First-principles data

r²SCAN+rVV10 predicts that a freestanding HfO₂ membrane with (110) faces and 8 cation layers, derived from the polar oIII polymorph (Pca2_1) (polar axis along [001], (2×1) surface cell, no adsorbates) (remark: the same calculation in HSE06 missed its lab check; the k-mesh can miss a band edge) has an IE from the bulk valence band edge (two-face mean) of 6.25 eV.
LAK on r²SCAN geometries predicts that a Ga atom (bonded to 5 O; 3.14 Å from the defect) at an O vacancy holding two H (charge +2; as one H on metal and a hydroxyl; the missing O was bonded to 3 In and 1 Zn; nearest metals In at 2.1 Å, In at 2.1 Å, In at 2.6 Å, Zn at 2.7 Å and Ga at 3.2 Å) in InGaZnO₄ (amorphous, quench rate = 3 K/ps) (remark: such values missed their lab check; a learned potential made the glass; the sign means little, as η is near 1) has a ⁷¹Ga quadrupolar coupling constant C_Q of -16.6 MHz.
HSE06 hybrid DFT gives Au on Zn's site in wurtzite ZnO (space group P63mc) (charge +2, spin 1/2, about Cs symmetry, nucleus: O with 3 Zn at 2.01 to 2.03 Å and 1 Au at 2.31 Å, with the most spin) a p-orbital spin population in the atom's PAW sphere of 0.484 electrons.
r²SCAN+rVV10//rev-vdW-DF2 predicts that the PF₃ adlayer on the Mo/N-terminated β-Mo₂N(001) surface (in-plane cell area 1.08 nm²) (remark: not checked against measurements; a forced packing, past saturation) has a mean adsorption energy per adsorbate at 6.5 per nm² (negative values mean binding) of -1.32 eV.